[r2SCAN+rVV10] otherwise bare β2(2×4)-reconstructed InAs(001) surface, reaction C2H5* → H* + C2H4(g) (β-hydride elimination; the group's β H atom goes to a surface As atom that is bonded to its site) at a threefold atom at the trench's edge and the dimer atom that it bears (In-C2H5 and bare As), 2.96 nm² cell (remark: not checked against measurements): Ea from the start of the path = 1.37 eV, ΔE‡_rev (adsorbed products) = 0.52 eV
[rev-vdW-DF2//r2SCAN+rVV10] clean (111) surface of nickel, etch step CH3Cl(g) → CH3 (on 3 Ni) + Cl (on 3 Ni) (CH3Cl breaking its C-Cl bond), 0.83 nm² cell (remark: not checked against measurements): activation energy Ea, referenced to the adsorbed state = 0.51 eV, TS energy relative to separated reactants = 0.05 eV, activation energy of the reverse reaction = 1.91 eV, effective activation energy Ea,eff (largest uphill climb from any state to a later one) = 0.51 eV
[RPBE//r2SCAN+rVV10] otherwise H-saturated Si(001)(2×1), reaction SiCl4(g) → SiCl3* + Cl* (dissociative adsorption) at neighbouring atoms of two dimers in one row (bare Si and bare Si), 2.36 nm² cell (remark: r2SCAN+rVV10 missed its lab check on barriers): Ea (relative to the adsorbed state) = 0.54 eV, transition state energy with respect to the isolated reactants = 0.81 eV, reverse barrier (largest rise from a minimum to a saddle) = 2.61 eV, maximum uphill energy along the reaction pathway, from any state to any later one = 0.81 eV
[r2SCAN+rVV10] pristine Co(0001) surface, reaction CCTBA → CO* + C11H10Co2O5* (dissociative adsorption), 0.84 nm² cell (remark: this method missed its lab check on barriers; crowded by its periodic images): Ea (relative to the adsorbed state) = 0.45 eV, transition state energy with respect to the isolated reactants = -2.41 eV, activation energy of the reverse reaction = 0.53 eV, maximum uphill energy along the reaction pathway, from any state to any later one = 0.45 eV